With r²SCAN+rVV10, we obtain for the reaction O-H* + AlBr3 → O-AlBr2* + HBr (first ligand exchange) on monoclinic HfO2(-111) hydroxylated to 2.3 terminal OH/nm² and 2.3 bridging OH/nm² (simulation cell of area 1.31 nm²) (remark: other bonds change too; the saddle covers only part of the step; the saddle may be that of another motion) a saddle-point distance R(H···Br) of the bond formed in the reaction of 2.25 Å, a saddle-point distance R(Al···O) of the bond formed in the reaction of 3.14 Å, a TS bond length of the scissile O-H bond of 0.97 Å and a TS bond length of the scissile Al-Br bond of 2.31 Å.